Simulation summary

CH4* dissociation to CH3* + H* on CH/Ru(0001) with 13.8 CH species/nm², 1.02 nm² cell; harmonic transition-state theory on r2SCAN+rVV10//rev-vdW-DF2 (remark: the same calculation in rev-vdW-DF2 missed its lab check on clean surfaces' barriers); log10 of the forward rate constant in s⁻¹ (200 °C): -7.8; log10 of the forward rate constant in s⁻¹ (300 °C): -4.7; log10 of the forward rate constant in s⁻¹ (400 °C): -2.5; log10 of the backward rate constant in s⁻¹ (300 °C, per site at unit coverages): 11.3; log10 of the reaction probability per collision from the gas (300 °C, if the layer doesn't block it): -16.3
reaction Rh(acac)(cod)* + O* → Rh(cyclo[CH2CH2CHCHCH2CHCHCH])(acac)* + OH* on Rh(211), acac: acetylacetonate, cod: 1,5-cyclooctadiene; harmonic transition-state theory on RPBE//rev-vdW-DF2 (remark: further bonds break past the saddle); log10 of the forward rate constant in s⁻¹ (200 °C, per site at unit coverages): -1.1; log10 of the forward rate constant in s⁻¹ (300 °C, per site at unit coverages): 1.4; log10 of the forward rate constant in s⁻¹ (400 °C, per site at unit coverages): 3.1; log10 of the backward rate constant in s⁻¹ (300 °C, per site at unit coverages): -11.1
the reaction Mo(NH2)Cl3* → Mo(HCl)(NH)Cl2* on Mo/N-terminated β-Mo2N(001); harmonic transition-state theory on RPBE//rev-vdW-DF2; log10 of the forward rate constant in s⁻¹ (200 °C): -11.1; log10 of the forward rate constant in s⁻¹ (300 °C): -6.7; log10 of the forward rate constant in s⁻¹ (400 °C): -3.5; log10 of the backward rate constant in s⁻¹ (300 °C): 10.5
the reaction BH2Cl* → BHCl* + H* on Ir(111); harmonic transition-state theory on r2SCAN+rVV10//rev-vdW-DF2 (remark: the same calculation in rev-vdW-DF2 missed its lab check on barriers; only an estimate, as no saddle converged); log10 of the forward rate constant in s⁻¹ (200 °C): 10.0; log10 of the forward rate constant in s⁻¹ (300 °C): 10.5; log10 of the forward rate constant in s⁻¹ (400 °C): 10.9; log10 of the backward rate constant in s⁻¹ (300 °C, per site at unit coverages): 10.0; log10 of the reaction probability per collision from the gas (300 °C): 0.0
Rh(PF3)2* → Rh(PF3)* + PF3* on Al/Rh-terminated RhAl(110); harmonic transition-state theory on rev-vdW-DF2 (remark: this method missed its lab check on barriers; an earlier saddle may be higher); log10 of the forward rate constant in s⁻¹ (200 °C): 6.0; log10 of the forward rate constant in s⁻¹ (300 °C): 7.1; log10 of the forward rate constant in s⁻¹ (400 °C): 7.9; log10 of the backward rate constant in s⁻¹ (300 °C, per site at unit coverages): 7.4
the reaction N(CH3)2* + CH3OH* → HN(CH3)2* + CH3O* on Mo(111); harmonic transition-state theory on rev-vdW-DF2 (remark: this method missed its lab check on barriers); log10 of the forward rate constant in s⁻¹ (200 °C, per site at unit coverages): 9.5; log10 of the forward rate constant in s⁻¹ (300 °C, per site at unit coverages): 10.0; log10 of the forward rate constant in s⁻¹ (400 °C, per site at unit coverages): 10.4; log10 of the backward rate constant in s⁻¹ (300 °C, per site at unit coverages): 6.1
reaction TiBr4* + H* → TiBr3* + HBr* on Si/Ti-terminated C54-TiSi2(131) (axes a < b < c); harmonic transition-state theory on optB88-vdW//rev-vdW-DF2 (remark: the same calculation in rev-vdW-DF2 missed its lab check on barriers; probably too high; only an estimate, as no saddle converged); log10 of the forward rate constant in s⁻¹ (200 °C, per site at unit coverages): 1.3; log10 of the forward rate constant in s⁻¹ (300 °C, per site at unit coverages): 3.7; log10 of the forward rate constant in s⁻¹ (400 °C, per site at unit coverages): 5.4; log10 of the backward rate constant in s⁻¹ (300 °C, per site at unit coverages): 13.1
reaction TiCp2* → Ti(cyclo[CCHCHCHCH])(Cp)* + H* on N/Ti-terminated TiN(100); harmonic transition-state theory on optB88-vdW//rev-vdW-DF2 (remark: the same calculation in rev-vdW-DF2 missed its lab check on barriers); log10 of the forward rate constant in s⁻¹ (200 °C): 5.7; log10 of the forward rate constant in s⁻¹ (300 °C): 7.0; log10 of the forward rate constant in s⁻¹ (400 °C): 7.8; log10 of the backward rate constant in s⁻¹ (300 °C, per site at unit coverages): 7.9
surface reaction CH3CCH* → CH2CCH* + H* on the Si-terminated IrSi(011) surface (axes b < a < c); harmonic transition-state theory on optB88-vdW//rev-vdW-DF2 (remark: the same calculation in rev-vdW-DF2 missed its lab check on barriers); log10 of the forward rate constant in s⁻¹ (200 °C): 3.4; log10 of the forward rate constant in s⁻¹ (300 °C): 5.0; log10 of the forward rate constant in s⁻¹ (400 °C): 6.2; log10 of the backward rate constant in s⁻¹ (300 °C, per site at unit coverages): 10.0; log10 of the reaction probability per collision from the gas (300 °C): 0.0
the reaction AlH(CH3)2* + NiCl2* → AlH(CH3)2Cl* + NiCl* on Al/Ni-terminated NiAl(110); harmonic transition-state theory on rev-vdW-DF2 (remark: this method missed its lab check on barriers; only an estimate, as no saddle converged; further bonds break past the saddle); log10 of the forward rate constant in s⁻¹ (200 °C, per site at unit coverages): 0.6; log10 of the forward rate constant in s⁻¹ (300 °C, per site at unit coverages): 2.6; log10 of the forward rate constant in s⁻¹ (400 °C, per site at unit coverages): 3.9; log10 of the backward rate constant in s⁻¹ (300 °C, per site at unit coverages): 7.6
SiBr2N(CH3)2* → N(CH3)2* + SiBr2* on the Si-terminated ZrSi2(021) surface (c < a < b); harmonic transition-state theory on rev-vdW-DF2 (remark: this method missed its lab check on barriers); log10 of the forward rate constant in s⁻¹ (200 °C): 7.5; log10 of the forward rate constant in s⁻¹ (300 °C): 8.3; log10 of the forward rate constant in s⁻¹ (400 °C): 8.9; log10 of the backward rate constant in s⁻¹ (300 °C, per site at unit coverages): 3.6
the reaction Si2H6* → 2 SiH3* on Mo/Si-terminated tetragonal MoSi2(110); harmonic transition-state theory on RPBE//rev-vdW-DF2 (remark: an adsorbate has partly split; it probably has a faster way to split); log10 of the forward rate constant in s⁻¹ (200 °C): 7.8; log10 of the forward rate constant in s⁻¹ (300 °C): 8.7; log10 of the forward rate constant in s⁻¹ (400 °C): 9.2